{"formula": "monoclinic LaO9V3", "sg": "P21/m", "case": "H interstitial", "xc": "hybrid DFT (HSE06)", "(0/+1) CTL above the VBM [eV]": 2.09, "(0/+1) CTL below the CBM [eV]": 2.11}
{"formula": "defect chalcopyrite ZnGa2Se4", "sg": "I-4", "case": "N on Se's site", "xc": "r2SCAN with HSE06 band edges", "remark": "further charges may be stable", "(-1/0) CTL above the VBM [eV]": 0.85, "(-1/0) CTL below the CBM [eV]": 1.66}
{"formula": "orthorhombic O2Zr", "sg": "Pca21", "case": "substitutional Gd impurity at the Zr site", "xc": "hybrid DFT (HSE06)", "remark": "4f levels left out", "(-1/+1) CTL above the VBM [eV]": 0.81, "(-1/+1) CTL below the CBM [eV]": 4.70}
{"formula": "monoclinic AlNbO4", "sg": "C2/m", "case": "Al self-interstitial", "xc": "r2SCAN with HSE06 band edges", "remark": "further charges may be stable", "(+1/+3) CTL above the VBM [eV]": 3.48, "(+1/+3) CTL below the CBM [eV]": 1.19, "(0/+1) CTL above the VBM [eV]": 3.72, "(0/+1) CTL below the CBM [eV]": 0.95}